When an atomically thin sheet of tungsten molybdenum telluride WMoTe<sub>4</sub> in C2/m (1 layer) is calculated with rev-vdW-DF2, the electron affinity χ is 3.89 eV.